Simulation summary

r2SCAN-L predicts that intermetallic Mg4Nb2Pd3Au3 (I4/mmm, No. 139) (remark: doubtful: the cell and its end members may not have kept one structure) has a Mg2NbPd3–Mg2NbAu3 mixing energy (P4/mmm endmembers as reference) of 6.435 meV/atom.